ZrSiO4 (No. 141), vacancy on the O sublattice (V_{O}), charge -1, spin 1/2, about Cs symmetry, nucleus: Zr with 7 O at 2.11 to 2.29 Å, 3.56 Å from the atom with the most spin
functional: HSE
remark: not checked against measurements
quadrupolar coupling constant of ⁹¹Zr: -35.8 MHz
η: 0.45